First-principles data

Calculations on beta-BaZn$_{2}$As$_{2}$ (101) in I4/mmm, no. 139 (d$_{slab}$ = 11.7 Å) with PBEsol yield a γ$_{surf}$ of 0.6 J/m².